Calculated properties

[OFR2] RhAu (space group Fddd, no. 70): volume = 15.4 Å³ per atom
[PET-OMat-S (machine-learned potential)] CaLa2Zn (space group P4/mmm, no. 123), +1.6% equibiaxial strain in (100), other strain components zero (remark: without LO-TO splitting): highest zone-center phonon frequency = 130 cm⁻¹
[DFT-r2SCAN] VAuGa (space group P-62m, no. 189), cell parameters taken from VIrGa: calculated band gap = 0.00 eV
[DFT (LDA)] CaAg2S2 (space group P-3m1, no. 164): formation energy = -0.97 eV per atom